4H-SiC, pair made of antisite silicon on the carbon sublattice and hydrogen at an interstitial site, 4H polytype, charge 0, spin 1/2, on the hexagonal site of C, about Cs symmetry, nucleus: H with 2 Si at 1.66 to 1.84 Å, part of the defect and with the most spin
functional: r2SCAN on HSE06 geometries
remark: this charge is never the stable one
isotropic component of the ¹H hyperfine tensor: 509 MHz
axial component b of the ¹H hyperfine tensor (with A∥ = a + 2b): 3.30 MHz
atomic spin population (Voronoi partitioning): 0.252 electrons

quartz (SiO₂) (No. 154), pair made of a magnesium-for-silicon substitution and hydrogen at an interstitial site, charge 0, spin 1/2, about C1 symmetry, nucleus: H with 1 O at 0.97 Å, part of the defect, 2.61 Å from the atom with the most spin
functional: PBEsol on HSE06 geometries
isotropic component of the ¹H hyperfine tensor: 0.09 MHz
axial component b of the ¹H hyperfine tensor (with A∥ = a + 2b): 1.86 MHz
atomic spin population (Voronoi partitioning): -0.001 electrons

Si, pair made of a substitutional gold impurity and hydrogen at an interstitial site, charge +1, spin 1/2, about C1 symmetry, nucleus: H with 1 Si at 1.65 Å and 1 Au at 1.73 Å, part of the defect, 2.83 Å from the atom with the most spin
functional: DFT-HSE06
isotropic component of the ¹H hyperfine tensor: -16.5 MHz
axial component b of the ¹H hyperfine tensor (with A∥ = a + 2b): 2.61 MHz
atomic spin population (Voronoi partitioning): 0.026 electrons
local s-channel spin population (PAW-sphere projection): -0.004 electrons
net p-electron spin within the atom's projector augmented-wave sphere: 0.001 electrons

hexagonal BN, pair made of hydrogen at an interstitial site and hydrogen at an interstitial site, at the measured lattice, charge +1, spin 1/2, about Cs symmetry, nucleus: H with 1 B at 1.34 Å, part of the defect and with the most spin
functional: DD-PBE0 on HSE06 geometries
remark: this charge is never the stable one
isotropic component of the ¹H hyperfine tensor: 747 MHz
axial component b of the ¹H hyperfine tensor (with A∥ = a + 2b): 11.7 MHz
atomic spin population (Voronoi partitioning): 0.346 electrons

monoclinic HfO2 (P21/c), Al on Hf's site next to interstitial H, charge +1, spin 1/2, about C1 symmetry, nucleus: H with 1 O at 0.97 Å, part of the defect, 3.09 Å from the atom with the most spin
functional: DFT-HSE06
remark: a lower, rearranged state exists
isotropic component of the ¹H hyperfine tensor: -0.62 MHz
axial component b of the ¹H hyperfine tensor (with A∥ = a + 2b): 2.14 MHz
atomic spin population (Voronoi partitioning): 0.000 electrons

α-Al2O3 (R-3c), vacancy of Al next to interstitial H, charge 0, spin 1, about C1 symmetry, nucleus: H with 1 O at 0.98 Å, part of the defect, 3.22 Å from the atom with the most spin
functional: DFT-HSE06
remark: the ground state is unsure
isotropic component of the ¹H hyperfine tensor: -0.24 MHz
axial component b of the ¹H hyperfine tensor (with A∥ = a + 2b): 2.70 MHz
atomic spin population (Voronoi partitioning): 0.004 electrons

Si2N2O (Cmc21), P on Si's site next to interstitial H, charge -1, spin 1/2, about C1 symmetry, nucleus: H with 1 N at 1.03 Å, part of the defect, 2.75 Å from the atom with the most spin
functional: DFT-HSE06
remark: this charge is never the stable one
isotropic component of the ¹H hyperfine tensor: -0.22 MHz
axial component b of the ¹H hyperfine tensor (with A∥ = a + 2b): 2.43 MHz
atomic spin population (Voronoi partitioning): 0.002 electrons

wurtzite AlN (P63mc), C on N's site next to interstitial H, charge +1, spin 1/2, about Cs symmetry, nucleus: H with 1 C at 1.10 Å, part of the defect, 1.1 Å from the atom with the most spin
functional: DFT-HSE06
isotropic component of the ¹H hyperfine tensor: -36.9 MHz
axial component b of the ¹H hyperfine tensor (with A∥ = a + 2b): -15.2 MHz
atomic spin population (Voronoi partitioning): 0.057 electrons
local s-channel spin population (PAW-sphere projection): -0.009 electrons
net p-electron spin within the atom's projector augmented-wave sphere: 0.006 electrons

rutile TiO2 (P42/mnm), interstitial H next to interstitial H, charge +1, spin 1/2, about C1 symmetry, nucleus: H with 1 O at 0.98 Å and 1 Ti at 2.38 Å, part of the defect, 3.06 Å from the atom with the most spin
functional: PBEsol on HSE06 geometries
remark: this charge is never the stable one
isotropic component of the ¹H hyperfine tensor: 0.04 MHz
axial component b of the ¹H hyperfine tensor (with A∥ = a + 2b): 1.06 MHz
atomic spin population (Voronoi partitioning): 0.000 electrons

MgO, pair made of hydrogen at an interstitial site and hydrogen at an interstitial site, charge -1, spin 1/2, about D2h symmetry, nucleus: H with 1 H at 1.21 Å and 4 Mg at 1.76 to 2.04 Å, part of the defect and with the most spin, mean of 2 alike
functional: DFT-HSE06
remark: this charge is never the stable one
isotropic component of the ¹H hyperfine tensor: 609 MHz
axial component b of the ¹H hyperfine tensor (with A∥ = a + 2b): 3.10 MHz
atomic spin population (Voronoi partitioning): 0.332 electrons
local s-channel spin population (PAW-sphere projection): 0.154 electrons
net p-electron spin within the atom's projector augmented-wave sphere: 0.004 electrons

GaN, pair made of an iron-for-gallium substitution and hydrogen at an interstitial site, charge +1, spin 5/2, about C3v symmetry, nucleus: H with 1 N at 1.01 Å and 1 Fe at 2.04 Å, part of the defect, 2.04 Å from the atom with the most spin
functional: r2SCAN on HSE06 geometries
isotropic component of the ¹H hyperfine tensor: -2.22 MHz
axial component b of the ¹H hyperfine tensor (with A∥ = a + 2b): 8.69 MHz
atomic spin population (Voronoi partitioning): 0.040 electrons

monoclinic ZrO2 (P21/c), interstitial H next to interstitial H, charge +1, spin 1/2, about C1 symmetry, nucleus: H with 1 O at 0.98 Å and 1 Zr at 2.39 Å, part of the defect, 2.39 Å from the atom with the most spin
functional: r2SCAN on HSE06 geometries
remark: this charge is never the stable one
isotropic component of the ¹H hyperfine tensor: 6.70 MHz
axial component b of the ¹H hyperfine tensor (with A∥ = a + 2b): 1.99 MHz
atomic spin population (Voronoi partitioning): 0.010 electrons